Computed values

formula, system, functional, remark, reaction threshold energy from thermochemistry at 0 K [eV]
the gas-phase dissociative electron attachment e⁻ + Nb(NtBu)Cl → Nb(NtBu) + Cl⁻, -, CCSD(T)//ωB97X-D3(BJ), not checked against measurements; some of this molecule's thresholds have a large triples correction, 1.22
gas-phase dissociative ionization e⁻ + Co(CO)2(NO)(thf) → Co(CO)2(thf)⁺ + NO + 2 e⁻, thf: tetrahydrofuran, r²SCAN-D4//ωB97X-D3(BJ), not checked against measurements, 8.59
gas-phase dissociative ionization e⁻ + La(NHMe)3 → La(NHMe)2⁺ (rearranged) + NHMe + 2 e⁻, -, ωB97M-V//ωB97X-D3(BJ), not checked against measurements, 8.31
the gas-phase dissociative electron attachment e⁻ + Y(NMe2)3 → Y(NMe2)2⁻ + NMe2, -, r²SCAN-D4//ωB97X-D3(BJ), not checked against measurements, 2.69
gas-phase ion-pair formation e⁻ + IrCp(CO)(NCMe) → IrCp(NCMe)⁻ + CO⁺ + e⁻, NCMe: acetonitrile, PBE0-D3(BJ)//ωB97X-D3(BJ), not checked against measurements, 15.28
the gas-phase dissociative electron attachment e⁻ + HfCl4(C2H4) → HfCl3(C2H4)⁻ + Cl, -, CCSD(T)//ωB97X-D3(BJ), not checked against measurements, 1.71
gas-phase dissociative electron attachment e⁻ + Sb(SiMe3)Cl2 → Sb(SiMe3)Cl⁻ + Cl, -, ωB97M-V//ωB97X-D3(BJ), not checked against measurements, 1.57
gas-phase dissociative electron attachment e⁻ + BMe2(CH2Ph) → BMe2⁻ + CH2Ph, -, ωB97M-V//ωB97X-D3(BJ), not checked against measurements, 3.92